First-principles data

h-BN in P63/mmc, Bi on B's site
functional: r2SCAN+rVV10
minimum Bi–N interatomic distance in charge state +1: 2.11 Å
Bi displacement from the ideal lattice site, charge state +1: 1.04 Å
minimum Bi–N interatomic distance in charge state 0: 2.09 Å
Bi displacement from the ideal lattice site, charge state 0: 0.94 Å
minimum Bi–N interatomic distance in charge state -2: 2.16 Å
Bi displacement from the ideal lattice site, charge state -2: 1.18 Å